Task: estimate the LAK on r2SCAN geometries result for a Zn atom (bonded to 4 O; 2.36 Å from the defect) at interstitial H (charge +1; as a hydroxyl; nearest metals Zn at 2.4 Å, In at 2.6 Å, Ga at 2.6 Å, In at 2.8 Å and In at 2.9 Å) in amorphous InGaZnO$_{4}$ generated with a cooling rate of 270 K/ps (remark: such values missed their lab check; a learned potential made the glass).
Answer: QCC C_Q for Zn-67 -24.4 MHz